First-principles data

Cu₂MoO₄(110) surface (I4₁/amd), on: cation / r2SCAN+U / energy change upon H₂O adsorption on a metal or metalloid ion: -0.39 eV / energy change upon NH₃ adsorption on a metal or metalloid ion: -0.68 eV / ΔΔE_ads(H₂O − NH₃) at a metal/metalloid ion site: 0.29 eV
ZrGeSi(130) surface (Cmcm) / r2SCAN meta-GGA / WF: 4.17 eV
TiNF (Pmmn) / HSE06 hybrid DFT / calculated electronic band gap: 1.73 eV
LiY2AgTe4 (P21) / r2SCAN+rVV10 / average volume per atom: 29.5 Å3/atom